At the HSE06+D3 level, Ga$_8$TeSe$_4$S$_3$ (#156) (biaxial ε$_∥$ = -0.8%, (0001) plane) shows a volume per atom of 24.3 A^3/atom. According to DFT (PBEsol), HgCdSeTe (P3m1) (-1.2% uniaxial strain along [1-100]) has a volume per atom of 31.4 A^3/atom. At the PET-MAD-S 1.6+D3(BJ) (machine-learned potential) level, cesium lutetium zinc fluoride (CsLuZnF$_6$) (#149) shows a volume per atom of 19.3 A^3/atom. At the DFT (PBEsol) level, yttrium tungsten nitride (YWN$_3$) (#15) (at a pressure of 7.5 GPa) shows a volume per atom of 13.3 A^3/atom. According to DFT (PBEsol), Sn3GeTe4 (Fmmm) has a volume per atom of 29.6 A^3/atom. According to DFT (PBEsol), Pd$_2$Pt$_6$In intermetallic (#44) (biaxial ε$_∥$ = +0.75%, (100) plane) has a volume per atom of 15.3 A^3/atom. At the DFT (PBEsol) level, Ta$_2$GaC MAX phase (biaxial ε$_∥$ = +2%, (0001) plane) shows a volume per atom of 14.3 A^3/atom. At the r2SCAN+D3(BJ) level, Cd$_2$Al$_2$Se$_3$Te$_2$ (#164) shows a volume per atom of 27.1 A^3/atom.